Computed values

Q: What does DFT (r2SCAN) give for SrClF (F-43m) (remark: doubtful: it includes the strain energy of another functional's geometry)?
A: The ΔE_mix vs. Fm-3m SrF2 and Fm-3m SrCl2 is 203.6 meV atom⁻¹.